{"formula": "Cr3Ti2Zr2N7", "sg": "No. 160", "xc": "r2SCAN", "density of states N(E) averaged over approximately E_F ± 0.4 eV [states/eV per atom]": 0.259, "electron spin polarization in an energy window around E_F [%]": -23.70, "maximum spin magnetic moment on a single atom [μB]": 2.501}